First-principles data

formula & space group & method & result \\
\hline
TiMoSi$_{2}$ & #31 & SevenNet-l3i5 (machine-learned potential) & G$_{Hill}$ 62.94 GPa; polycrystalline Young's modulus (Hill) 168.0 GPa \\
Ni2AuIn2 & P3m1 & MACE-MPA-0 (machine-learned potential) & G$_{Hill}$ 38.07 GPa; polycrystalline Young's modulus (Hill) 101.6 GPa; elastic tensor component C$_{11}$ 148.0 GPa; elastic tensor component C$_{12}$ 90.94 GPa; elastic tensor component C$_{13}$ 58.87 GPa; elastic tensor component C$_{33}$ 205.2 GPa \\
ordered Mg$_{0.75}$Zn$_{0.25}$O & #215 & PET-OMat-S (machine-learned potential) & G$_{Hill}$ 48.73 GPa; polycrystalline Young's modulus (Hill) 128.3 GPa; alloy formation enthalpy from the F-43m parent compounds ZnO and MgO -9.306 meV atom⁻¹ \\
ScInGa2N4 & Pm & DFT-PBEsol & G$_{Hill}$ 66.92 GPa; polycrystalline Young's modulus (Hill) 176.0 GPa; alloy formation enthalpy from the Pmn21 parent compounds InGaN$_{2}$ and ScGaN$_{2}$ 9.158 meV atom⁻¹ \\